Computed values

r2SCAN meta-GGA run on orthorhombic Ba2CuO3 in Immm finished: average QTAIM charge of Ba = 1.51 e, average QTAIM charge of Cu = 0.92 e, average QTAIM charge of O = -1.31 e
r2SCAN meta-GGA run on tetragonal Ru2GeSi in P4/mmm finished: average QTAIM charge of Ru = -0.54 e, average QTAIM charge of Ge = 0.44 e, average QTAIM charge of Si = 0.63 e
r2SCAN meta-GGA run on tetragonal Y2MgPd in P4/mmm finished: average QTAIM charge of Y = 1.37 e, average QTAIM charge of Mg = -0.57 e, average QTAIM charge of Pd = -2.17 e
r2SCAN meta-GGA run on rhombohedral LaNiPtZn in R3m finished: average QTAIM charge of La = 1.53 e, average QTAIM charge of Ni = -0.41 e, average QTAIM charge of Pt = -1.30 e, average QTAIM charge of Zn = 0.18 e
r2SCAN meta-GGA run on monoclinic Tl2Zn2Si8O19 in C2 finished: average QTAIM charge of Tl = 0.83 e, average QTAIM charge of Zn = 1.36 e, average QTAIM charge of Si = 3.35 e, average QTAIM charge of O = -1.64 e
r2SCAN meta-GGA run on orthorhombic Cs2RuO4 in Pnma finished: average QTAIM charge of Cs = 0.89 e, average QTAIM charge of Ru = 2.04 e, average QTAIM charge of O = -0.95 e
r2SCAN meta-GGA run on orthorhombic Y2InSbO7 in Imma finished: average QTAIM charge of Y = 2.28 e, average QTAIM charge of In = 1.98 e, average QTAIM charge of Sb = 3.08 e, average QTAIM charge of O = -1.38 e
r2SCAN meta-GGA run on FeNi3As2 in P-1 finished: average QTAIM charge of Fe = 0.42 e, average QTAIM charge of Ni = 0.11 e, average QTAIM charge of As = -0.38 e
r2SCAN meta-GGA run on orthorhombic Ti4BN2 in Cmcm finished: average QTAIM charge of Ti = 1.44 e, average QTAIM charge of B = -1.99 e, average QTAIM charge of N = -1.88 e
r2SCAN meta-GGA run on monoclinic HfNb2Mo8 in C2/m finished: average QTAIM charge of Hf = 1.14 e, average QTAIM charge of Nb = 0.52 e, average QTAIM charge of Mo = -0.27 e
r2SCAN+U+rVV10 run on V3OF11 in P1 finished: average QTAIM charge of V = 2.45 e, average QTAIM charge of O = -0.79 e, average QTAIM charge of F = -0.60 e
r2SCAN meta-GGA run on monoclinic Sc5GeO5 in C2/m finished: average QTAIM charge of Sc = 1.82 e, average QTAIM charge of Ge = -1.94 e, average QTAIM charge of O = -1.43 e
r2SCAN+rVV10 run on monoclinic Na2Pa2ZrSe6 in C2/m finished: average QTAIM charge of Na = 0.86 e, average QTAIM charge of Pa = 1.96 e, average QTAIM charge of Zr = 1.75 e, average QTAIM charge of Se = -1.23 e
r2SCAN meta-GGA run on monoclinic Zr3Fe2Ge4 in C2/m finished: average QTAIM charge of Zr = 1.48 e, average QTAIM charge of Fe = -0.20 e, average QTAIM charge of Ge = -1.01 e
r2SCAN meta-GGA run on PtAg5 in Cm finished: average QTAIM charge of Pt = -0.43 e, average QTAIM charge of Ag = 0.09 e
r2SCAN+rVV10 run on CsRbNaBi in P63mc finished: average QTAIM charge of Cs = 0.60 e, average QTAIM charge of Rb = 0.68 e, average QTAIM charge of Na = 0.74 e, average QTAIM charge of Bi = -2.02 e
r2SCAN+rVV10 run on monoclinic C6H6N2S in P2_1/c finished: average QTAIM charge of C = 0.22 e, average QTAIM charge of H = 0.22 e, average QTAIM charge of N = -1.30 e, average QTAIM charge of S = -0.02 e
r2SCAN meta-GGA run on tetragonal Ag4Sn in I4/m finished: average QTAIM charge of Ag = -0.07 e, average QTAIM charge of Sn = 0.27 e
r2SCAN meta-GGA run on monoclinic Na4Yb2GeP4 in Cc finished: average QTAIM charge of Na = 0.81 e, average QTAIM charge of Yb = 1.43 e, average QTAIM charge of Ge = 0.53 e, average QTAIM charge of P = -1.66 e
r2SCAN+rVV10 run on monoclinic KGaI4 in P2_1/c finished: average QTAIM charge of K = 0.85 e, average QTAIM charge of Ga = 1.04 e, average QTAIM charge of I = -0.47 e
r2SCAN meta-GGA run on orthorhombic MgZr2 in Cmcm finished: average QTAIM charge of Mg = 1.20 e, average QTAIM charge of Zr = -0.60 e
r2SCAN meta-GGA run on Zr2TaZn in Pmmm finished: average QTAIM charge of Zr = 0.96 e, average QTAIM charge of Ta = -0.88 e, average QTAIM charge of Zn = -1.04 e
r2SCAN meta-GGA run on tetragonal La2Ir3ZnP4 in P-4m2 finished: average QTAIM charge of La = 1.59 e, average QTAIM charge of Ir = -0.68 e, average QTAIM charge of Zn = 0.53 e, average QTAIM charge of P = -0.42 e
r2SCAN meta-GGA run on trigonal SrBiRuO6 in P-31c finished: average QTAIM charge of Sr = 1.71 e, average QTAIM charge of Bi = 2.52 e, average QTAIM charge of Ru = 2.16 e, average QTAIM charge of O = -1.06 e
r2SCAN meta-GGA run on cubic Nb6FeIn in Pm-3 finished: average QTAIM charge of Nb = 0.27 e, average QTAIM charge of Fe = -0.73 e, average QTAIM charge of In = -0.89 e
r2SCAN meta-GGA run on Cd2P6O17 in P21/c finished: average QTAIM charge of Cd = 1.52 e, average QTAIM charge of P = 3.88 e, average QTAIM charge of O = -1.55 e
r2SCAN meta-GGA run on Ti2CoIr2AuAl2 in P-4m2 finished: average QTAIM charge of Ti = 1.52 e, average QTAIM charge of Co = -0.59 e, average QTAIM charge of Ir = -2.49 e, average QTAIM charge of Au = -1.33 e, average QTAIM charge of Al = 1.92 e
r2SCAN meta-GGA run on L21 Co2HfAl finished: average QTAIM charge of Co = -1.42 e, average QTAIM charge of Hf = 1.44 e, average QTAIM charge of Al = 1.40 e
r2SCAN+U run on orthorhombic Mn7SbO8(AsO4) in Imma finished: average QTAIM charge of Mn = 1.52 e, average QTAIM charge of Sb = 3.02 e, average QTAIM charge of As = 2.79 e, average QTAIM charge of O = -1.37 e
r2SCAN meta-GGA run on cubic K3SbO3 in P2_13 finished: average QTAIM charge of K = 0.83 e, average QTAIM charge of Sb = 1.62 e, average QTAIM charge of O = -1.37 e
r2SCAN+U run on scheelite-type YCrO4 finished: average QTAIM charge of Y = 2.32 e, average QTAIM charge of Cr = 2.15 e, average QTAIM charge of O = -1.12 e
r2SCAN meta-GGA run on tetragonal Sr2MgRh4P3 in P-4m2 finished: average QTAIM charge of Sr = 1.36 e, average QTAIM charge of Mg = 1.55 e, average QTAIM charge of Rh = -0.63 e, average QTAIM charge of P = -0.59 e